First-principles data

At the DD-RSH-CAM level, a substitutional copper impurity at the indium site (Cu_In) in wurtzite indium(III) nitride shows a shortest Cu–N bond length, q = +2 of 1.88 Å, a displacement of Cu from the lattice site in charge state +2 of 0.82 Å, a shortest Cu–N bond length, q = 0 of 1.97 Å and a displacement of Cu from the lattice site in charge state 0 of 0.42 Å. According to r2SCAN meta-GGA, Cu on Y's site in YAl3N4 (Cm) (an ordered alloy) has a shortest Cu–N bond length, q = +4 of 1.90 Å, a displacement of Cu from the lattice site in charge state +4 of 0.68 Å, a shortest Cu–N bond length, q = -1 of 1.94 Å and a displacement of Cu from the lattice site in charge state -1 of 0.10 Å.